Simulation summary

Within r2SCAN+rVV10, ClH3Si [Cmc21] (remark: doubtful) is found to have a hole effective mass (harmonic mean over directions) of 1.798 m₀.